compound	symmetry	case	theory	remark	result
IGZO	P2/m, no. 10	oxygen divacancy, ordered-cation model, O site with local environment Ga×2, Zn×2, mean 1.99 Å, and O site with local environment Ga×2, Zn×2, mean 1.99 Å, N↑ − N↓ equivalent to 1 μB at q = +1 and 0 μB at q = 0, q = +1 not in its lowest-energy configuration but a metastable one	DD-r2SCAN	one charge is never the lowest (negative U); such values missed their lab check	vertical photoionisation energy for electron release from charge state 0 2.26 eV; vertical emission energy for radiative hole capture at charge state 0 1.82 eV
amorphous SiO2 with 4.1 Si-CH3 per nm²	-	O atom (in C4H8O; bonded to C, and to Si of the surface) of reacted butanal (turned into C5H11O (with CH3 from the slab, on Si)), coverage 0.69 per nm²	PBEsol ΔSCF on r2SCAN+rVV10 geometries	its lab check passed, but had no case like this; one small patch, and a learned potential made the glass; other products may be lower	BE(O 1s) relative to E_vac of the surface prior to adsorption (single-line experimental calibration) 536.80 eV; O 1s BE shift from the substrate signal -0.51 eV
gas-phase reaction [Ge(OMe)2]2 → 2 Ge(OMe)2	-	-	a collision-limit estimate on ωB97M(2)//PBE0-D3(BJ)	not checked against measurements	log10(k∞,max/s⁻¹) at 200 °C 8.2; log10(k∞,max/s⁻¹) at 300 °C 10.2; log10(k∞,max/s⁻¹) at 400 °C 11.6
h-BN-like bulk AlN (layers kept flat) with 8.33% cation-site Mg and 8.33% anion-site O substitution	-	σ = 0, single SQS configuration, Al44Mg4N44O4	DFT-LDA	not checked against measurements	unit-cell dimension a 3.290 Å; c-axis lattice parameter 4.116 Å
gas-phase reaction AlH2Br → AlHBr + H	-	-	a collision-limit estimate on ωB97M-V//PBE0-D3(BJ)	not checked against measurements	log10(k∞,max/s⁻¹) at 200 °C -22.1; log10(k∞,max/s⁻¹) at 300 °C -15.3; log10(k∞,max/s⁻¹) at 400 °C -10.5
rock-salt MgO with 6 Be for Mg in 16 formula units	-	lowest arrangement found, stress-free	DFT (PBEsol)	not checked against measurements; the rock-salt cell is probably only metastable; the rock-salt cell is far from its ideal form	formation energy from 0.625 MgO (rock salt) + 0.375 BeO (wurtzite) 311.3 meV per formula unit
a free-standing (101) film of 8 cation layers cut from polar orthorhombic (Pca21) HfO2	-	polar axis c, with 2 × (O replaced by 2 F) on each face per 36 Å² cell	r2SCAN+rVV10	not checked against measurements; it may have no barrier to the lower form; only metastable	mean bond length of F bound to 1 cation (at the polarization's negative face) 1.89 Å; mean Bader charge of F bound to 1 cation (at the polarization's negative face) -0.67 e; average M–F_2c bond length on the negative polar face 2.13 Å; mean net atomic charge from Bader analysis for fluorine bonded to 2 cations on the face at the negative end of the polarisation -0.75 e; average M–O_3c bond length on the negative polar face 2.05 Å; mean net atomic charge from Bader analysis for oxygen bonded to 3 cations on the face at the negative end of the polarisation -1.29 e
hydrogen-passivated silicon (110) surface outside the reaction site	-	reaction I* + H* → HI(g) (recombinative desorption) at two bonded surface atoms (Si-I and Si-H), 1.25 nm² slab cell	transition-state theory on HSE06-D3(BJ)//r2SCAN+rVV10	r2SCAN+rVV10 missed its lab check on barriers; the products lie above the transition state	base-10 logarithm of the barrier-crossing rate constant in s⁻¹ at 400 °C -7.4; base-10 logarithm of the barrier-crossing rate constant in s⁻¹ at 600 °C -2.3; base-10 logarithm of the barrier-crossing rate constant in s⁻¹ at 800 °C 0.8; base-10 logarithm of the barrier-crossing rate constant in s⁻¹ at 1000 °C 3.0